Calculated properties

Fr3HF2 (P-3m1); PBEsol; heat of formation: -1.74 eV/atom
intermetallic Hf3Ti3Ru4Ir2 (P4/mmm); HSE06; heat of formation: -0.94 eV/atom
Co3Ge (Fm-3m); r2SCAN+rVV10 (remark: doubtful: it includes the strain energy of another functional's geometry); heat of formation: -0.08 eV/atom
Ag7Cd (Fm-3m); r2SCAN+rVV10; heat of formation: -0.03 eV/atom
Ba2Ag2ZnO2Te2 (I4/mmm); SevenNet-0+D3(BJ) (machine-learned potential); heat of formation: -1.36 eV/atom
yttrium iridium germanide YIr2Ge2 (P4/nmm); optB86b-vdW (remark: doubtful: it includes the strain energy of another functional's geometry); heat of formation: -0.76 eV/atom
mercury zinc antimonide Hg2ZnSb2 (P3m1); HSE06; heat of formation: 0.09 eV/atom
intermetallic TaZnGa2 (P4/mmm); MACE-MPA-0 (machine-learned potential); heat of formation: -0.11 eV/atom
intermetallic WNi7 (Fm-3m); TM (remark: doubtful); heat of formation: 0.03 eV/atom
PtAuSb2 (P-3m1); RPA@r2SCAN; heat of formation: -0.22 eV/atom
aluminum iridium oxide Al3IrO (R-3c); r²SCAN; heat of formation: -1.01 eV/atom
NaBeP (P63/mmc); LDA; heat of formation: -0.48 eV/atom
BiSb3S6 (C2/c); HSE06 (remark: doubtful: it includes the strain energy of another functional's geometry); heat of formation: 0.09 eV/atom
intermetallic RuNiCu3Al5 (P4mm); BEEF-vdW; heat of formation: -0.42 eV/atom
rubidium cobalt bismuth chloride RbCoBiCl6 (P312), ferromagnetic order; vdW-DF (remark: doubtful: it relaxed to a cell whose proportions differ from the given one's by over 8%); heat of formation: -1.37 eV/atom
MgIn2SiTeSe3 (Cm); PBEsol+SOC (remark: doubtful: it includes the strain energy of another functional's geometry); heat of formation: -0.49 eV/atom
intermetallic MoPtPdCu (F-43m); AM05 (remark: doubtful: it includes the strain energy of another functional's geometry); heat of formation: 0.07 eV/atom
Cu3AgZn2Si2Se8 (C2); HSE06; heat of formation: -0.53 eV/atom
Cu2HgSiTe4 (Pmn21); r²SCAN; heat of formation: -0.15 eV/atom
HfNbCPb (P-3m1); PBEsol; heat of formation: -0.55 eV/atom
MgAlGaHfO6 (R3); RPA@r2SCAN; heat of formation: -3.06 eV/atom
intermetallic CoNi2CuSn4 (P3m1); PET-OMat-S (machine-learned potential); heat of formation: -0.14 eV/atom
ordered Zr0.75Ti0.25Pd3 (P-3m1); HSE06; heat of formation: -0.94 eV/atom
silver mercury gallium telluride AgHg2GaTe4 (I-42m); mBEEF; heat of formation: -0.31 eV/atom